Formula	Symmetry	System	Theory	Result
zinc vanadium oxide (ZnV3O8)	Cm	-	r2SCAN+U	total magnetic moment per atom 0.08 μB/atom
AgCdInSe3	Cm	-	r2SCAN+rVV10	distance to the convex hull 14 meV atom⁻¹; cohesive energy of the solid 3.10 eV/atom; mass per unit volume 5.67 g/cc
silver copper gallium selenide (AgCuGa2Se4)	I-4	-	r²SCAN	ε_s 11.5
hafnium zirconium carbide (Hf2ZrC2)	R-3m	-	r²SCAN	lattice vibrational free energy at 50 K 59 meV atom⁻¹; lattice vibrational free energy at 100 K 57 meV atom⁻¹; lattice vibrational free energy at 200 K 46 meV atom⁻¹; lattice vibrational free energy at 298 K 26 meV atom⁻¹; lattice vibrational free energy at 600 K -71 meV atom⁻¹; lattice vibrational free energy at 1000 K -256 meV atom⁻¹
WO2F2	Cmcm	electrons	r2SCAN + spin-orbit coupling	thermoelectric power at 600 K and a carrier density of 1e+18 cm⁻³ -647 μV/K; thermoelectric power at 600 K and a carrier density of 1e+19 cm⁻³ -448 μV/K; thermoelectric power at 600 K and a carrier density of 1e+20 cm⁻³ -251 μV/K; thermoelectric power at 600 K and a carrier density of 1e+21 cm⁻³ -76 μV/K
Be2SnGeAs4	I-4	at a temperature of 300 K	r²SCAN	frequency below which phonons contribute 50% of κ_L in 100 nm grains 80 1/cm; frequency below which phonons contribute 90% of κ_L in 100 nm grains 170 1/cm
magnesium tin fluoride (MgSnF4)	P-1	-	HSE	electronic dielectric constant 2.82; index of refraction (n) 1.68; optical anisotropy Δn 0.126; sub-bandgap reflectance 0.064; α_e 7.22 Å³ per formula unit
LiCrS2	P-3m1	-	HSE	electronic dielectric constant 7.01; index of refraction (n) 2.65; optical anisotropy Δn 0.466; sub-bandgap reflectance 0.204; α_e 10.0 Å³ per formula unit